First-principles data

Si on C's site near the interface of SiO2 on the polar faces of 4H-SiC (model 3), 0.5 Å into the 4H-SiC from interface 2, the C face, (000-1), of 4H-SiC against SiO2, at a site bonded to 4 Si by HSE06 (remark: one site in one model; shallow levels aren't counted; includes a wider rearrangement of the stack) -> favoured charge state with the Fermi energy at the 4H-SiC VBM 1 e, stable charge state for E_F at the 4H-SiC conduction band minimum 0.00 e
silicon dangling bond bonded to three C with P substituted for the silicon atom, near the interface of Al2O3 on 4H-SiC(0001), interface 1 (Al2O3 on the silicon face, (0001), of 4H-SiC), 0.9 Å into the 4H-SiC by HISS (remark: one site in one model; shallow levels aren't counted) -> favoured charge state with the Fermi energy at the 4H-SiC VBM 2 e, stable charge state for E_F at the 4H-SiC conduction band minimum 0.00 e